Simulation summary

Q: What does r²SCAN+rVV10 with PBEsol's Born charges and ε∞ give for Si-substituted rutile TiO$_2$ (1 Si_Ti per 8-f.u. cell) ((110) film clamped to the lattice of IrO2, space group Cm, the ideal rutile cell's axes a ≤ b, single domain at 0 K and fixed strain) (remark: this method missed its lab check; for one orientation of the dopants; the cell is polar, so this may be a frozen ferroelectric's response; undoped rutile TiO2 comes out much too soft)?
A: The smallest eigenvalue of the static dielectric tensor is 45.5, the second-largest principal static dielectric constant is 62.3 and the largest eigenvalue of the static dielectric tensor is 62.7.

Q: What does ωB97X-D3(BJ) give for the gas-phase reaction MoCl5 + SiF(OH)(OSiH3)2 → Mo(OSiF(OSiH3)2)Cl4 + HCl (second reactant: a molecular model of a silanol beside a fluoride; surface modeled: silica)?
A: The ΔS$_r$(T = 298 K, P = 1 bar) is -70.8 J/(mol K) and the vibrational zero-point term in Δ$_r$H is -6.5 kJ/mol.

Q: What does PBEsol give for a lone Mo ad-atom on Ir(111) (remark: the same calculation in r2SCAN+rVV10 missed its lab check on metal adatoms)?
A: The adatom adsorption energy, E$_{ads}$ = E(slab+atom) − E(slab) − E(atom) is -5.839 eV.

Task: estimate the transition-state theory on optB88-vdW//r²SCAN+rVV10 result for the reaction N-H* + MoCl5 → N-MoCl4* + HCl at a full inhibitor layer of acetylacetone (enol) (bound by Hacac + NH2* → C5H7O2* + NH3; 3.4 per nm²), less one molecule per cell, on NH$_2$/NH-terminated amorphous Si$_3$N$_4$ (4.3 NH$_2$/nm², 4.3 NH/nm²) (1.16 nm² cell, gas at 10 Pa) (remark: not checked against measurements; from a constrained structure, not a true saddle; its edge-sharing tetrahedra may be unusually reactive; one patch of a glass that a learned potential made; the slab has a lower form; the true top may be higher; with estimated vibrations).
Answer: log10 of the net rate per site in s⁻¹ at 250 °C, for this reaction in the absence of competing ones -3.8, log10 of the net rate per site in s⁻¹ at 400 °C, for this reaction in the absence of competing ones -3.2 and log10 of the net rate per site in s⁻¹ at 550 °C, for this reaction in the absence of competing ones -3.0

Q: What does HSE06 ΔSCF on r²SCAN+rVV10 geometries give for a C atom (in C3H8N; bonded to 3 H and N) of the adsorbed product of the step Hf(NEtMe)4 → Hf(NEtMe)3* + NEtMe* on bare monoclinic ZrO2(-111) (coverage 0.75 per nm²) (remark: its lab check passed, but had no case like this; the product may have lower forms)?
A: The carbon 1s ionisation energy referred to the adsorbate-free surface's vacuum level after calibration against a single measured line is 290.04 eV.

Task: estimate the r²SCAN result for fluorine trapped by the ruthenium vacancy in Al$_3$Ru$_2$ [I4/mmm] (F next to 5 Al) (remark: rough, from a coarse k-mesh).
Answer: relaxation volume 3.8 Å3

Task: estimate the r²SCAN ΔSCF on r²SCAN+rVV10 geometries result for a surface N atom (bonded to 2 H, and to Si of the adsorbate; donating an H bond to N; 3.0 Å above the adsorbate-free surface's top heavy atom) beside reacted SiCl4 (split into Cl3H2NSi (with NH2 from the slab, with no bond to the surface) and Cl (on Al)) on AlN(0001) slab with a mixed top termination of 75% Al–NH$_2$ and 25% Al–NH$_3$ (coverage 1.00 per nm²) (remark: its lab check passed, but had no case like this; the slab has an unscreened polarization field; the slab's own field lowers the top's lines by roughly 0.55 eV against the substrate's; other products may be lower).
Answer: nitrogen 1s ionisation energy referred to the adsorbate-free surface's vacuum level after calibration against a single measured line 403.05 eV, ΔBE(N 1s) vs. the substrate peak 2.35 eV and N 1s core-level shift excluding final-state screening, relative to the same line of the substrate 0.98 eV

Task: estimate the LAK ΔSCF on r²SCAN geometries result for an O atom (neighbours Ga at 1.82 Å (which has 4 O), Ga at 2.06 Å (5 O), Zn at 2.06 Å (4 O), In at 2.25 Å (6 O)) in a-InGaZnO (In:Ga:Zn = 2:2:1) (defect-free, quenched sample 7) (remark: not checked against measurements; a learned potential made the glass).
Answer: O 1s XPS binding energy shift vs. the mean over O atoms in the defect-free film 0.34 eV

Task: estimate the HSE06 on r²SCAN+rVV10 geometries result for a Pca2_1 HfO$_2$ (001) slab in vacuum (6 cation layers) (polar axis c, with 2 H2O taken up on each face and 1 × (H⁺ taken off on the positive face and H⁺ added on the negative face) per 26 Å² cell) (remark: not checked against measurements; rough, as the bare film leaves this phase).
Answer: ΔE$_{ads}$ per cell for H$_2$O on the clean film (negative for exothermic adsorption) -4.831 eV

Q: What does PBEsol on HSE06 geometries give for Sb on N's site in wurtzite GaN [P63mc] (charge +1, spin 1/2, about C1 symmetry, nucleus: Ga with 3 N at 1.93 Å and 1 Sb at 2.40 Å, 2.4 Å from the atom with the most spin)?
A: The ⁶⁹Ga quadrupolar coupling constant C$_Q$ is 17.2 MHz and the Voronoi spin population of the atom is 0.002 electrons.

Q: What does rev-vdW-DF2 give for the reaction Ti(N(CH3)2)4(g) + 4 SiH3Cl(g) → TiSi2(s) + 4 CH3NCH2(g) + 2 SiCl2(g) + 8 H2(g) (remark: this method missed its lab check, putting depositions too far uphill)?
A: The ΔE$_{rxn}$ (electronic) is 7.17 eV, the Δ$_r$G at 200 °C, p$_i$ = 1 bar for every gas is 0.68 eV, the Δ$_r$G at 300 °C, p$_i$ = 1 bar for every gas is -0.47 eV and the Δ$_r$G at 400 °C, p$_i$ = 1 bar for every gas is -1.64 eV.

Task: estimate the DD-PBE0 on r²SCAN+rVV10 geometries result for a (110)-oriented TiO$_2$/GeO$_2$ superlattice in the rutile structure (1 and 3 cation planes in turn, stress-free, space group Pmmm) (remark: not checked against measurements).
Answer: theoretical E$_{gap}$ 3.45 eV